DFT results

zinc tellurite [Pnma, no. 62] by DFT (r2SCAN) → shear modulus μ 46 GPa, Young modulus 116 GPa
KGaAl2SnP4 [R3m] by r2SCAN+rVV10 → volume 23 Å³/atom
TlCu2NbS4 [Ama2, no. 40] by hybrid DFT (HSE06) → calculated direct gap Eg^dir 2.64 eV, calculated band gap with SOC 2.56 eV, density 4.55 g/cm3, energy above the convex hull of competing phases 3 meV/atom
YMoB4 [Pbam, no. 55] by hybrid DFT (HSE06) → hole Fermi surface complexity factor (HSE06) 4.7, mh* in the lightest direction (HSE06) 0.25 m0, mh* in the heaviest direction (HSE06) 2.37 m0, minimum vertical separation between the two highest valence bands near the VBM (HSE06) 0.00 eV, assured hole Fermi surface complexity factor (HSE06) 4.7, assured HSE06 hole DOS effective mass 1.47 m0
Li2InAl(101) [Pmma, no. 51] by DFT (r2SCAN) → work function φ 3.1 eV
TaMo [P4/nmm, no. 129] by DFT (r2SCAN) → density 13.77 g/cm3, energy above the convex hull of competing phases 59 meV/atom, cohesion energy 6.93 eV/atom, N(EF) 0.57 per eV per atom
Cs4TlZr7Ti4Nb7O42(100) [P1, no. 1] by DFT (r2SCAN) → surface energy γ 0.2 J/m2
CdSe [Pa-3] by hybrid DFT (HSE06) → calculated direct gap Eg^dir 0.86 eV, density 6.03 g/cm3, energy above the convex hull of competing phases 98 meV/atom; vs lab value: CdSe (hexagonal, P63mc): band gap 1.7 eV; CdSe (hexagonal, class 6mm, P63mc): density 5.68 g/cm³
stannous telluride(11-22) [P6_3mc, no. 186] by r2SCAN+rVV10 → surface energy γ 0.4 J/m2
TlScSe2 [P63/mmc], temperature: 300, bands: hse06, carriers: electrons, doping: 19 by strained cells' stresses (r2SCAN+rVV10) → input longitudinal modulus for the AMSET calculation 89 GPa
Be7C2N2 [Fd-3m, no. 227] by hybrid DFT (HSE06) → calculated electronic band gap 2.3 eV
K7Ba5Cu7O12 [C2/m] by r2SCAN+U → density 4.34 g/cm3, energy above the convex hull of competing phases 0 meV/atom
Sn3Ge(210) [P-4m2, no. 115] by DFT (r2SCAN) → surface energy γ 0.7 J/m2
YGa2 [P6/mmm, no. 191] by DFT (r2SCAN) → rms group velocity of electrons at the Fermi energy 7.03 10⁵ m/s, plasma frequency along the a axis 5.05 eV, plasma energy along the b direction 5.05 eV, intraband plasma frequency for c-axis polarisation 4.18 eV
SrCaV4O8 [C2] by r2SCAN+U → bulk elastic modulus 176 GPa
Hg2GaCl5(21-2) [P2/c, no. 13] by r2SCAN+rVV10 → surface energy γ 0.2 J/m2
Sc4TaV3Ir8Sb8 [P-4, no. 81] by DFT (r2SCAN) → density 10.61 g/cm3, energy above the convex hull of competing phases 2 meV/atom, cohesion energy 5.64 eV/atom
Ba2CuMoO6 [Cmc21], element: Cu by r2SCAN+U → binding energy of the most weakly bound Cu atom 1.60 eV, volume occupied by the most loosely bound copper atom -2.5 Å^3, change in net cell magnetisation due to a single neutral Cu vacancy -3 Bohr magnetons
K2Mg3Te4 [Cm, no. 8] by r2SCAN+rVV10 → bulk elastic modulus 18 GPa
Mg4Ti7VO16 [R-3m, no. 166] by DFT (r2SCAN) → density 4.04 g/cm3, energy above the convex hull of competing phases 4 meV/atom, cohesion energy 6.28 eV/atom, N(EF) 0.18 per eV per atom
LiBeSb [R3m] by HSE06 with spin-orbit coupling where it matters → CBM effective mass 0.42 m0
NbSiO4 [I4_1/amd, no. 141] by Boltzmann equation in r2SCAN (remark: without scattering by spins) → lattice thermal conductivity anisotropy κ_max/κ_min at 300 K (r2SCAN) 1.6, κ_lat along the lowest-conductivity axis (T = 300 K, r²SCAN) 17.94 W/(m·K), κl,avg (300 K, phonon BTE, r2SCAN) 21.27 W/(m·K)
hydrogen bromide(012) [Pnma, no. 62] by r2SCAN+D4 → surface energy γ 0.1 J/m2
CdZn2Sb3 [Pbca, no. 61] by hybrid DFT (HSE06) → calculated electronic band gap 0.6 eV